Relaxed structures from a DFT study of interstitial O near the interface of amorphous Al2O3 on amorphous In3GaZn2O8

They can include metastable forms and reference structures, such as a clean host or a free molecule. Learned potentials proposed many of the starting structures, and made any amorphous part.

A periodic cell (Al52Ga10In30O159Zn20, charge -2), relaxed in HSE06:
271
Lattice="11 0 0 0 11 0 0 0 26.1985" pbc="T T T"
O 0.296 10.147 0.123
O 7.424 9.555 0.336
In 8.335 3.433 0.38
O 5.428 7.279 0.698
Zn 3.593 0.357 0.759
In 2.886 3.87 0.78
O 9.565 5.067 0.991
Zn 6.856 0.31 1.091
O 6.391 2.322 1.057
O 1.085 7.888 1.132
In 9.318 9.103 1.097
Ga 5.955 5.581 1.247
In 3.31 7.603 1.172
In 0.509 5.82 1.446
Zn 0.111 2.371 1.514
O 9.237 2.214 1.734
O 2.637 5.731 1.706
O 4.759 4.34 1.815
O 3.209 9.708 1.769
Zn 1.246 9.795 1.933
O 3.315 1.97 1.973
O 1.074 3.767 2.397
O 9.334 7.642 2.519
O 0.836 0.763 2.568
Zn 8.771 5.753 2.624
O 8.777 10.562 2.591
O 5.667 0.118 2.697
In 5.326 2.362 2.783
O 6.867 5.866 2.806
O 4.041 7.339 3.22
Zn 3.894 5.187 3.363
Ga 10.275 0.13 3.493
Ga 2.294 1.525 3.496
Zn 8.863 2.735 3.531
In 4.312 9.512 3.59
O 0.541 6.523 3.658
O 0.204 9.493 3.691
O 7.13 2.034 3.97
O 9.466 4.492 4.05
Ga 10.208 7.794 4.15
In 7.216 10.737 4.223
Zn 2.333 7.116 4.258
O 3.276 0.235 4.43
O 4.652 3.523 4.408
In 0.628 4.41 4.36
O 6.14 8.961 4.376
O 10.004 1.494 4.641
In 6.472 6.926 4.596
O 1.76 2.553 4.944
O 2.598 5.294 4.908
O 8.574 7.145 5.122
O 2.943 8.649 5.286
Zn 1.247 9.555 5.362
In 6.305 2.851 5.692
O 6.87 4.965 5.717
O 8.778 10.198 5.667
O 6.321 0.531 6.045
O 10.861 8.16 5.96
Zn 4.278 0.465 6.06
In 3.191 3.805 6.139
In 8.946 5.049 6.053
O 0.052 4.841 6.343
O 5.264 6.946 6.34
In 9.153 1.065 6.514
Zn 1.196 1.576 6.581
O 4.509 2.298 6.717
O 8.117 2.935 6.823
In 8.879 8.423 6.869
O 1.23 10.646 6.918
Zn 0.374 6.575 7.048
In 3.893 8.195 7.116
Zn 5.887 5.441 7.337
O 10.624 1.918 7.59
O 4.347 10.233 7.636
O 9.355 6.452 7.716
O 2.11 2.886 7.774
O 1.775 7.724 7.921
In 6.433 10.785 8.033
O 4.199 4.689 8.099
O 7.21 8.803 8.06
Ga 0.912 9.428 8.211
O 8.344 0.572 8.454
In 3.976 2.54 8.734
In 7.78 2.774 8.899
O 10.169 9.175 8.852
O 5.948 1.71 9.013
O 6.827 4.819 8.988
In 0.364 3.03 9.111
O 4.385 7.956 9.225
Zn 8.645 5.589 9.281
O 9.445 3.841 9.768
O 1.792 9.633 9.843
In 3.91 10.056 9.794
Zn 2.212 7.497 9.854
In 6.528 8.099 9.869
O 3.261 1.028 9.961
In 4.774 5.245 10.037
In 9.297 0.097 10.2
O 6.003 10.104 10.304
O 10.872 1.352 10.432
O 1.74 3.792 10.45
Ga 10.101 8.065 10.373
O 8.465 7.185 10.471
Zn 1.525 0.448 10.661
O 0.471 6.931 10.715
O 4.556 3.295 10.751
O 7.968 1.691 10.948
Zn 5.944 1.788 10.99
O 3.155 6.312 11.073
O 5.97 6.498 11.197
Ga 2.928 2.852 11.598
O 9.802 9.522 11.563
In 9.24 2.957 11.926
In 1.357 5.353 11.911
O 3.658 9.47 11.959
Zn 7.827 6.401 12.22
O 2.115 1.352 12.319
In 4.441 7.456 12.316
Zn 5.54 10.303 12.393
O 10.796 4.035 12.552
O 5.35 1.151 12.681
O 7.938 4.535 12.714
O 6.156 8.562 12.807
O 2.851 4.157 12.882
Ga 9.905 8.956 13.333
O 10.058 1.413 13.36
Ga 0.877 1.454 13.632
O 8.638 7.61 13.561
In 2.471 9.443 13.652
O 0.607 8.392 13.778
O 3.365 7.522 14.017
O 0.873 5.688 14.075
Ga 5.965 1.746 14.286
O 5.595 3.652 14.271
Al 7.323 4.107 14.295
Al 10.992 4.212 14.278
Zn 3.813 4.315 14.439
O 7.726 2.37 14.504
In 7.107 8.675 14.615
O 1.378 10.95 14.564
O 0.997 2.87 14.791
O 9.41 9.934 14.848
O 6.45 10.661 14.758
Al 0.735 7.111 15.002
In 9.194 1.083 15.261
O 9.584 4.42 15.334
O 7.268 5.566 15.397
O 3.092 9.38 15.724
Al 3.642 7.625 15.844
O 4.052 5.762 15.886
O 10.182 7.261 15.895
O 5.637 7.668 15.923
Al 8.944 5.967 16.002
O 5.296 1.55 16.064
O 1.928 6.901 16.247
O 3.046 3.527 16.297
Al 9.754 8.973 16.336
Al 1.854 10.525 16.262
Al 6.239 0.096 16.447
Al 5.752 5.848 16.411
Al 1.257 2.642 16.576
O 8.059 8.481 16.623
O 10.431 2.067 16.73
Al 2.395 5.203 16.692
O 7.945 0.388 16.873
O 2.101 1.136 16.87
O 0.302 9.732 16.913
Al 4.56 2.872 16.994
O 0.702 4.356 17.021
Al 9.8 3.67 17.259
O 5.719 4.198 17.27
O 5.512 9.82 17.4
Al 6.523 8.248 17.49
O 8.892 5.247 17.631
O 8.059 2.947 17.771
O 3.858 7.746 17.843
O 6.599 6.416 17.964
Al 7.263 4.489 18.131
O 2.594 10.267 18.202
Al 4.074 9.399 18.311
Al 7.956 1.318 18.364
O 2.565 5.321 18.439
O 4.171 2.072 18.488
Al 2.529 1.145 18.715
O 1.436 2.609 18.725
Al 0.837 9.662 18.655
Al 2.681 6.984 18.919
O 6.456 0.687 19.078
O 10.23 3.558 19.111
Al 1.1 4.41 19.055
O 1.317 8.043 19.133
O 6.78 8.542 19.235
O 10.144 9.151 19.224
O 9.339 0.969 19.393
O 0.062 5.819 19.423
O 0.798 0.257 19.518
Al 10.896 1.916 19.499
Al 7.191 6.821 19.708
O 7.481 4.8 19.88
Al 9.433 5.102 19.852
Al 10.651 7.496 19.883
Al 5.065 1.619 19.967
O 8.914 6.873 19.981
O 4.482 9.403 20.092
Al 6.338 10.029 20.223
Al 9.482 10.413 20.227
O 3.288 0.953 20.416
O 3.408 6.813 20.51
O 1.862 4.329 20.851
O 5.912 6.425 20.898
O 5.897 2.887 20.968
O 7.949 10.238 20.976
O 0.475 1.958 21.221
O 5.542 0.408 21.283
Al 4.777 7.799 21.264
Al 6.094 4.676 21.387
Al 3.772 10.544 21.422
Al 0.983 0.235 21.469
O 2.085 9.815 21.501
O 9.796 4.729 21.553
Al 2.92 5.533 21.618
O 0.117 7.503 21.595
O 10.427 10.435 21.685
O 6.1 8.84 21.871
Al 1.403 3.136 22.07
O 4.348 4.646 22.223
Al 6.517 1.671 22.302
Al 1.682 8.188 22.373
O 8.187 2.344 22.548
Al 0.053 5.811 22.472
O 3.608 8.161 22.617
Al 7.482 9.603 22.552
O 1.825 6.329 22.749
Al 8.809 4.24 22.937
O 7.107 4.884 22.951
O 2.792 2.555 23.065
O 3.954 10.919 23.209
O 1.12 0.535 23.325
O 0.602 4.106 23.253
O 8.862 8.859 23.337
Al 10.323 9.906 23.336
O 6.895 0.035 23.42
O 5.557 2.376 23.628
Al 4.197 3.498 23.593
O 9.702 5.959 23.669
O 0.698 8.868 23.811
Al 2.72 0.958 23.857
Al 8.769 1.694 24.096
O 9.849 0.311 24.342
O 4.875 6.239 24.314
Al 4.03 7.745 24.27
Al 5.362 10.661 24.252
Al 6.494 5.713 24.443
Al 9.095 7.406 24.379
O 9.412 3.442 24.469
O 5.285 8.979 24.747
Al 0.156 3.759 24.912
O 7.428 7.173 24.895
Al 0.536 0.564 25.207
O 7.561 1.893 25.291
O 4.2 3.34 25.377
O 2.679 8.026 25.35
O 2.351 0.662 25.508
Al 5.783 2.284 25.525
Al 0.872 8.486 25.612
O 5.167 0.576 25.73
O 10.089 7.941 25.683
O 0.256 2.204 25.751
O 1.202 4.708 25.91
O 6.764 4.761 25.927
Al 6.436 8.288 25.884

A periodic cell (Al52Ga10In30O159Zn20, charge +1, net moment 1 μB), relaxed in HSE06:
271
Lattice="11 0 0 0 11 0 0 0 26.1985" pbc="T T T"
O 7.545 9.429 0.239
O 0.283 10.067 0.189
In 8.231 3.512 0.355
O 5.506 7.144 0.612
Zn 3.606 0.235 0.709
Zn 6.895 0.2 0.729
In 2.608 3.65 0.71
O 9.058 5.248 0.965
O 6.009 3.17 1.147
Ga 5.738 5.263 1.06
In 10.873 6.216 1.075
O 1.299 7.801 1.125
In 9.402 9.17 1.063
In 3.439 7.422 1.16
O 3.848 5.189 1.424
Zn 0.086 2.206 1.546
O 9.231 2.313 1.682
O 3.429 1.888 1.803
O 3.281 9.603 1.754
Zn 1.327 9.698 2.006
O 5.914 0.055 2.404
O 9.504 7.535 2.392
O 1.398 3.277 2.515
O 0.903 0.646 2.6
O 8.89 10.547 2.572
Zn 8.479 5.747 2.75
In 5.351 2.047 2.757
O 6.542 5.655 2.752
O 0.804 5.806 2.956
O 4.012 7.217 3.231
Ga 2.325 1.689 3.377
Zn 4.032 5.087 3.41
Zn 8.851 2.724 3.49
Ga 10.338 0.103 3.563
In 4.27 9.531 3.572
O 0.199 9.456 3.719
O 7.162 1.952 3.943
O 0.709 6.86 3.92
O 9.445 4.49 4.021
O 4.708 3.453 4.145
Ga 10.094 7.886 4.146
In 7.265 10.67 4.083
O 3.642 0.485 4.215
In 0.632 4.209 4.332
O 6.092 8.964 4.291
In 6.299 6.9 4.516
O 10.027 1.531 4.638
Zn 2.578 7.084 4.561
O 2.629 5.196 4.885
O 1.801 2.478 5.03
O 8.48 7.161 4.957
O 2.979 8.829 5.276
Zn 1.161 9.464 5.434
O 8.836 10.127 5.489
In 6.287 2.947 5.57
O 6.806 5.032 5.668
Zn 4.397 0.55 5.995
O 6.5 0.565 6.039
In 8.918 5.033 6.012
O 10.772 8.133 5.971
O 5.057 6.912 6.244
In 3.075 3.853 6.299
O 0.076 4.789 6.292
In 8.905 1.036 6.355
Zn 1.202 1.502 6.598
O 4.534 2.409 6.644
O 8.118 3.007 6.731
In 8.829 8.405 6.836
O 1.077 10.64 6.931
Zn 0.349 6.553 7.014
In 3.934 8.33 7.147
Zn 5.811 5.484 7.312
O 10.502 2.08 7.45
O 9.311 6.415 7.61
O 4.362 10.355 7.579
O 2.072 2.777 7.841
O 1.776 7.748 7.854
O 7.153 8.759 7.971
In 6.449 10.789 8.045
O 4.14 4.688 8.113
Ga 0.901 9.427 8.266
O 8.408 0.585 8.354
In 4.033 2.518 8.733
In 7.8 2.808 8.841
O 6.81 4.837 8.907
O 10.153 9.154 8.851
O 6 1.739 8.957
In 0.396 3.123 9.181
Zn 8.621 5.616 9.237
O 4.404 8.051 9.217
O 9.462 3.866 9.675
Zn 2.254 7.497 9.806
O 1.857 9.612 9.843
In 6.571 8.154 9.889
In 3.991 10.072 9.893
O 3.357 1.023 9.984
O 10.984 1.218 9.986
In 4.799 5.212 10.065
In 9.309 0.079 10.152
O 6.113 10.188 10.188
O 1.836 3.842 10.433
O 8.491 7.204 10.416
Ga 10.135 8.067 10.393
Zn 1.592 0.449 10.614
O 0.504 6.916 10.646
O 4.607 3.265 10.738
Zn 5.984 1.624 10.939
O 8.031 1.681 10.862
O 3.198 6.345 11.053
O 5.99 6.52 11.131
O 9.842 9.549 11.543
Ga 2.983 2.868 11.614
In 1.397 5.378 11.891
In 9.132 2.978 11.994
O 3.739 9.541 12.035
Zn 7.834 6.45 12.173
O 2.051 1.399 12.251
In 4.478 7.48 12.309
O 10.816 3.984 12.425
O 7.903 4.582 12.625
O 5.369 1.225 12.696
O 6.226 8.538 12.73
Zn 5.518 10.332 12.834
O 2.897 4.182 12.883
O 10.031 1.39 13.285
Ga 9.913 9.005 13.328
O 8.691 7.616 13.515
Ga 0.849 1.462 13.602
In 2.461 9.437 13.668
O 0.612 8.407 13.753
O 0.83 5.705 13.989
O 3.399 7.516 14.016
Ga 5.915 2.046 14.217
Al 10.938 4.233 14.155
O 5.68 3.884 14.281
Al 7.507 4.241 14.312
O 7.736 2.427 14.397
Zn 3.852 4.486 14.425
In 7.115 8.511 14.617
O 1.384 10.983 14.551
O 0.931 2.904 14.735
O 6.351 10.461 14.693
O 9.426 9.962 14.849
O 9.421 4.511 15.023
Al 0.724 7.108 14.961
In 9.148 1.094 15.216
O 7.269 5.722 15.374
O 3.056 9.379 15.727
O 5.263 1.585 15.934
O 4.045 5.781 15.942
O 10.188 7.272 15.873
Al 3.626 7.632 15.87
Al 8.964 5.979 15.963
O 5.612 7.69 15.964
O 1.906 6.874 16.211
Al 6.147 0.071 16.31
O 3.011 3.541 16.285
Al 9.758 8.98 16.328
Al 1.828 10.54 16.268
Al 5.762 5.871 16.424
Al 1.218 2.66 16.501
O 8.067 8.498 16.63
O 10.379 2.088 16.674
Al 2.366 5.201 16.72
O 7.828 0.431 16.785
O 2.045 1.161 16.878
O 0.292 9.736 16.929
Al 4.546 2.885 16.958
O 0.642 4.33 17.037
O 5.739 4.196 17.237
Al 9.779 3.598 17.409
O 5.49 9.856 17.405
O 8.89 5.178 17.536
Al 6.53 8.289 17.503
O 8.043 2.91 17.832
O 3.831 7.762 17.872
O 6.621 6.425 17.979
Al 7.268 4.48 18.125
O 2.583 10.28 18.207
Al 7.91 1.255 18.342
Al 4.071 9.416 18.342
O 4.197 2.051 18.446
O 2.528 5.32 18.469
Al 2.535 1.156 18.706
Al 0.829 9.639 18.668
O 1.42 2.595 18.809
Al 2.691 6.98 18.967
Al 1.089 4.39 19.104
O 6.46 0.638 19.153
O 10.197 3.518 19.195
O 1.316 8.025 19.174
O 10.137 9.108 19.248
O 6.805 8.566 19.254
O 9.323 0.907 19.352
Al 10.88 1.872 19.54
O 0.024 5.779 19.461
O 0.775 0.226 19.555
Al 7.2 6.838 19.706
O 7.492 4.778 19.879
Al 10.65 7.465 19.918
Al 5.064 1.581 19.954
Al 9.423 5.068 19.976
O 8.91 6.838 20.057
O 4.51 9.394 20.133
Al 9.462 10.372 20.235
Al 6.357 10.031 20.277
O 3.344 0.914 20.386
O 3.408 6.805 20.564
O 5.889 2.882 20.95
O 1.809 4.34 20.921
O 5.912 6.427 20.88
O 7.956 10.231 21.048
O 0.422 1.922 21.274
Al 6.114 4.675 21.323
Al 4.8 7.799 21.303
O 5.563 0.413 21.372
Al 0.931 0.206 21.455
O 2.066 9.847 21.54
Al 3.775 10.517 21.456
O 9.832 4.643 21.65
O 0.137 7.453 21.633
Al 2.921 5.52 21.661
O 10.393 10.404 21.708
O 6.129 8.836 21.959
Al 1.35 3.11 22.097
O 4.336 4.59 22.22
Al 6.474 1.736 22.275
Al 1.689 8.173 22.384
Al 0.096 5.769 22.536
O 3.593 8.281 22.593
Al 7.53 9.589 22.628
O 8.139 2.298 22.681
O 7.166 4.86 22.827
O 1.861 6.322 22.821
O 2.743 2.412 22.999
Al 8.799 4.087 22.981
O 3.974 10.921 23.258
O 0.993 0.438 23.392
O 0.645 4.056 23.367
O 8.934 8.874 23.441
Al 10.396 9.964 23.384
Al 4.112 3.402 23.516
O 7.031 0.083 23.563
O 5.56 2.393 23.678
Al 2.635 0.844 23.848
O 9.802 5.894 23.776
O 0.723 8.838 23.857
O 4.971 6.441 24.067
Al 8.474 1.437 24.221
Al 6.501 5.743 24.231
Al 4.105 7.899 24.22
Al 5.397 10.787 24.306
Al 9.185 7.37 24.395
O 9.79 0.278 24.507
O 9.327 3.345 24.597
O 7.507 7.09 24.845
O 5.355 9.091 24.808
Al 0.063 3.74 24.971
Al 0.507 0.53 25.271
O 3.964 3.353 25.299
O 2.793 8.026 25.364
O 2.324 0.475 25.5
O 7.443 1.766 25.637
Al 5.659 2.582 25.585
O 6.514 4.576 25.557
Al 1.031 8.482 25.611
O 5.18 0.734 25.792
O 0.447 2.213 25.805
O 10.235 7.758 25.775
Al 6.494 8.18 25.823
O 0.917 4.761 26.141

A periodic cell (Al52Ga10In30O159Zn20, charge +1, net moment 1 μB), relaxed in HSE06:
271
Lattice="11 0 0 0 11 0 0 0 26.1985" pbc="T T T"
O 0.323 10.088 0.207
In 8.251 3.496 0.296
O 7.543 9.415 0.251
O 5.527 7.118 0.602
Zn 3.588 0.241 0.714
In 2.598 3.64 0.669
Zn 6.862 0.169 0.76
O 9.088 5.228 0.944
Ga 5.748 5.232 1.048
In 10.852 6.243 0.993
O 5.985 3.144 1.128
O 1.321 7.775 1.127
In 9.404 9.204 1.086
In 3.475 7.421 1.175
O 3.84 5.182 1.389
Zn 0.077 2.251 1.542
O 9.217 2.312 1.658
O 3.397 1.913 1.792
O 3.293 9.593 1.761
Zn 1.343 9.717 2.006
O 5.898 0.047 2.437
O 9.541 7.524 2.393
O 1.366 3.343 2.535
O 0.906 0.674 2.578
O 8.888 10.531 2.62
O 6.586 5.618 2.711
Zn 8.505 5.74 2.721
In 5.34 2.044 2.76
O 0.895 5.963 2.984
O 4.123 7.162 3.24
Ga 2.321 1.696 3.379
Zn 3.979 5.028 3.354
Zn 8.829 2.745 3.465
Ga 10.353 0.134 3.561
In 4.327 9.586 3.562
O 0.205 9.465 3.697
O 7.155 1.968 3.928
O 0.793 6.903 3.871
O 9.48 4.512 3.992
O 4.713 3.459 4.132
O 3.634 0.51 4.192
Ga 10.019 7.968 4.151
In 7.278 10.716 4.184
O 6.129 8.966 4.288
In 0.604 4.102 4.389
In 6.288 6.896 4.444
O 10.049 1.594 4.58
O 2.591 5.165 4.858
Zn 3.064 6.995 4.885
O 8.451 7.215 4.947
O 1.822 2.456 5.035
O 3.051 8.867 5.267
Zn 1.21 9.403 5.404
In 6.301 2.939 5.571
O 6.796 5.085 5.649
O 8.876 10.218 5.571
O 10.766 8.122 5.913
O 6.374 0.533 5.997
Zn 4.345 0.588 6
In 8.914 5.051 6.015
O 4.864 6.891 6.141
O 0.062 4.899 6.223
In 3.08 3.858 6.307
In 9.166 1.123 6.465
O 4.561 2.45 6.641
Zn 1.222 1.494 6.656
O 8.098 3.018 6.713
In 8.838 8.45 6.876
O 1.132 10.599 6.883
Zn 0.351 6.595 7.04
In 3.973 8.413 7.206
Zn 5.76 5.499 7.266
O 10.612 2.107 7.466
O 9.308 6.443 7.607
O 4.322 10.426 7.635
O 2.142 2.78 7.837
O 1.788 7.769 7.842
O 7.084 8.744 7.934
In 6.446 10.817 8.015
O 4.123 4.743 8.1
Ga 0.91 9.446 8.253
O 8.382 0.584 8.372
In 4.034 2.534 8.739
In 7.777 2.822 8.827
O 10.152 9.137 8.801
O 6.784 4.873 8.865
O 5.982 1.752 8.954
In 0.347 3.021 9.14
Zn 8.601 5.622 9.225
O 4.389 8.093 9.247
O 9.41 3.872 9.699
Zn 2.253 7.518 9.809
O 1.839 9.648 9.841
In 6.566 8.184 9.905
In 3.98 10.139 9.928
O 3.296 1.081 10.037
In 4.805 5.227 10.055
In 9.25 0.109 10.193
O 6.11 10.211 10.175
O 10.885 1.295 10.308
O 1.787 3.786 10.406
O 8.479 7.215 10.399
Ga 10.129 8.07 10.366
O 0.504 6.927 10.626
Zn 1.528 0.442 10.679
O 4.605 3.285 10.729
O 7.975 1.702 10.88
Zn 5.974 1.691 10.962
O 3.193 6.346 11.041
O 5.988 6.532 11.13
O 9.819 9.537 11.525
Ga 2.959 2.82 11.575
In 9.185 2.99 11.905
In 1.398 5.349 11.852
O 3.721 9.552 12.037
Zn 7.838 6.423 12.156
O 2.078 1.359 12.316
In 4.467 7.492 12.3
O 10.821 4.013 12.422
O 7.912 4.559 12.609
O 5.346 1.237 12.706
O 6.213 8.56 12.713
O 2.889 4.153 12.844
Zn 5.51 10.35 12.84
O 10.011 1.425 13.311
Ga 9.901 8.992 13.313
O 8.676 7.604 13.499
Ga 0.829 1.461 13.615
O 0.603 8.401 13.74
In 2.445 9.453 13.67
O 0.863 5.694 13.993
O 3.393 7.531 14.011
Al 10.94 4.238 14.148
Ga 5.893 2.063 14.224
O 5.667 3.902 14.271
Al 7.512 4.232 14.297
Zn 3.833 4.491 14.383
O 7.702 2.43 14.458
In 7.106 8.504 14.601
O 1.339 10.97 14.57
O 0.919 2.908 14.746
O 6.341 10.45 14.695
O 9.411 9.953 14.833
Al 0.727 7.101 14.948
O 9.424 4.515 15.011
In 9.133 1.099 15.218
O 7.266 5.713 15.367
O 3.045 9.381 15.732
O 5.243 1.578 15.937
O 4.035 5.773 15.922
O 10.185 7.265 15.857
Al 3.62 7.63 15.86
Al 8.96 5.972 15.953
O 5.606 7.681 15.957
O 1.9 6.876 16.213
Al 6.139 0.068 16.305
O 2.995 3.535 16.289
Al 9.749 8.971 16.306
Al 1.807 10.533 16.27
Al 5.755 5.857 16.405
Al 1.206 2.656 16.504
O 8.062 8.484 16.622
O 10.37 2.083 16.695
Al 2.364 5.199 16.71
O 7.818 0.421 16.79
O 2.03 1.153 16.885
O 0.274 9.725 16.936
Al 4.532 2.882 16.953
O 0.633 4.322 17.066
O 5.729 4.189 17.236
Al 9.77 3.593 17.425
O 5.487 9.851 17.405
O 8.884 5.171 17.53
Al 6.525 8.279 17.493
O 8.033 2.903 17.849
O 3.831 7.757 17.867
O 6.617 6.413 17.976
Al 7.262 4.478 18.119
O 2.572 10.27 18.214
Al 7.904 1.245 18.343
Al 4.065 9.411 18.333
O 4.186 2.042 18.442
O 2.527 5.316 18.462
Al 2.526 1.146 18.701
Al 0.818 9.623 18.668
O 1.412 2.583 18.822
Al 2.691 6.973 18.956
Al 1.087 4.384 19.09
O 6.456 0.624 19.162
O 10.181 3.51 19.22
O 1.312 8.011 19.174
O 6.808 8.556 19.247
O 10.136 9.094 19.268
O 9.313 0.898 19.361
Al 10.872 1.863 19.54
O 0.02 5.761 19.491
O 0.764 0.212 19.559
Al 7.203 6.831 19.698
Al 5.052 1.562 19.938
O 7.49 4.766 19.881
Al 10.653 7.453 19.932
Al 9.42 5.058 20.01
O 8.908 6.827 20.077
O 4.511 9.384 20.13
Al 9.461 10.364 20.24
Al 6.358 10.016 20.27
O 3.342 0.896 20.384
O 3.416 6.798 20.552
O 5.884 2.868 20.932
O 1.824 4.326 20.906
O 5.917 6.417 20.878
O 7.954 10.219 21.052
O 0.417 1.912 21.279
Al 6.111 4.667 21.304
Al 4.802 7.788 21.291
Al 0.929 0.196 21.445
O 5.557 0.395 21.38
O 2.065 9.84 21.549
Al 3.773 10.499 21.456
Al 2.933 5.507 21.642
O 0.155 7.442 21.642
O 9.799 4.65 21.708
O 10.39 10.402 21.715
O 6.134 8.812 21.953
Al 1.371 3.096 22.079
Al 6.441 1.729 22.244
O 4.345 4.572 22.204
Al 1.704 8.158 22.387
Al 0.129 5.764 22.568
O 3.608 8.273 22.591
Al 7.544 9.539 22.617
O 8.125 2.196 22.683
O 7.167 4.802 22.817
O 1.9 6.315 22.815
Al 8.749 3.934 22.934
O 2.76 2.381 22.973
O 3.97 10.895 23.267
O 0.981 0.423 23.406
O 0.692 4.048 23.351
O 8.961 8.865 23.431
Al 10.43 9.959 23.389
Al 4.118 3.382 23.498
O 7.039 0.007 23.597
O 5.563 2.362 23.669
Al 2.631 0.83 23.842
O 9.998 5.963 23.901
O 0.747 8.826 23.869
O 4.998 6.415 24.058
Al 8.377 1.257 24.208
Al 6.53 5.718 24.219
Al 4.117 7.865 24.215
Al 5.385 10.742 24.315
Al 9.229 7.389 24.41
O 9.786 0.243 24.532
O 9.319 3.408 24.57
O 7.54 7.071 24.825
O 5.367 9.054 24.808
Al 0.043 3.804 24.939
Al 0.501 0.564 25.282
O 3.97 3.338 25.277
O 2.819 8.03 25.376
O 2.321 0.522 25.505
O 6.534 4.558 25.55
O 7.433 1.731 25.631
Al 5.652 2.551 25.581
Al 1.062 8.504 25.621
O 5.172 0.703 25.794
O 0.427 2.259 25.794
O 10.225 7.834 25.814
Al 6.517 8.152 25.814
O 0.933 4.783 26.134
